Crystal  System  Functional  Remark  Result
α-cristobalite SiO₂(101) surface with a single-silanol density of 4.9 nm⁻²  reaction Zn-O-H* + Hf(NMe2)4 → Zn-O-Hf(NMe2)3* + HNMe2 (next cycle's ligand exchange; following O-H* + ZnMe2 → O-ZnMe* + CH4 and then O-ZnMe* + H2O → O-Zn(OH)* + CH4; the grafted Zn is bonded to one O and one OH of the surface), 1.63 nm² cell  transition-state theory on r²SCAN+rVV10  this method missed its lab check on barriers; a barrierless path may exist; a lower path may exist; the products lie above the transition state  log10 k (s⁻¹) for barrier crossing from the adsorbed state, 100 °C 8.2; log10 k (s⁻¹) for barrier crossing from the adsorbed state, 200 °C 9.2; log10 k (s⁻¹) for barrier crossing from the adsorbed state, 300 °C 9.9; log10 k (s⁻¹) for barrier crossing from the adsorbed state, 400 °C 10.4
H-Si(111) surface with each top Si atom singly terminated  etch step (*Si)3Si(OH) + H2O(g) + H2O(g) → (*Si)2Si(OH)2 + *SiH + H2O(g) (H2O breaking the Si-Si back bond, with a second H2O as the proton's relay), 1.15 nm² cell  transition-state theory on RPBE//r²SCAN+rVV10  r2SCAN+rVV10 missed its lab check on barriers  log₁₀ of the surface reaction rate constant k (s⁻¹) from the adsorbed state at 25 °C -36.7; log₁₀ of the surface reaction rate constant k (s⁻¹) from the adsorbed state at 250 °C -16.5
H-covered Si₀.₅Ge₀.₅(001) 2×1 surface, epitaxially strained by −2.0% to match Si  reaction H* + H* → H2(g) (recombinative desorption) at neighbouring atoms of two dimers in one row (Si-H and Ge-H), 2.36 nm² cell  transition-state theory on HSE06-D3(BJ)//r²SCAN+rVV10 with a ωB97M-V cluster correction  r2SCAN+rVV10 missed its lab check on barriers; one random arrangement of the alloy  decadic logarithm of the kinetic constant for passing over the barrier, k in s⁻¹, at 400 °C -3.3; decadic logarithm of the kinetic constant for passing over the barrier, k in s⁻¹, at 600 °C 0.8; decadic logarithm of the kinetic constant for passing over the barrier, k in s⁻¹, at 800 °C 3.3; decadic logarithm of the kinetic constant for passing over the barrier, k in s⁻¹, at 1000 °C 5.1